DFT results

When Ni2Ge [P63/mmc, hexagonal] (under biaxial strain of -1% in the (0001) plane) is calculated with GGA-PBE, the atomic volume is 11.8 Å³/atom.
When InGaAl4P6 [C222, orthorhombic] (+1.5% [010] uniaxial strain) is calculated with GGA-PBEsol, the atomic volume is 21.2 Å³/atom.
We ran GGA-PBEsol on PtPdVSi [Pmc21, orthorhombic] and found that its atomic volume is 14.1 Å³/atom.
We ran GGA-PBEsol on Hf2SnGeO8 [Cmmm, orthorhombic] (under biaxial strain of +0.5% in the (001) plane) and found that its atomic volume is 11.7 Å³/atom.
When SnAs2S2Te2 [I-4m2] is calculated with GGA-PBE, the atomic volume is 25.8 Å³/atom.
We ran PET-MAD-S 1.6 (machine-learned potential) on TaNb2Si3C6 [P3m1, trigonal] and found that its atomic volume is 12.3 Å³/atom.
When NaLiH2 [P4/mmm, tetragonal] (under biaxial strain of -1% in the (001) plane) is calculated with GGA-PBE, the atomic volume is 11.3 Å³/atom.
We ran GGA-PBE on AlB7N8 [Cm] and found that its atomic volume is 6.5 Å³/atom.
When TaNbVN3 [P3m1, trigonal] is calculated with SevenNet-0 (machine-learned potential), the atomic volume is 10.5 Å³/atom.
We ran MACE-MPA-0 (machine-learned potential) on W2MoGeSi5 [Cm, monoclinic] (under biaxial strain of +2% in the (100) plane) and found that its atomic volume is 14.2 Å³/atom.
When SiGe [Pmma, orthorhombic] is calculated with GGA-PBE, the atomic volume is 22.0 Å³/atom.
We ran r2SCAN meta-GGA on Ru9Rh [P-6m2] and found that its atomic volume is 13.6 Å³/atom.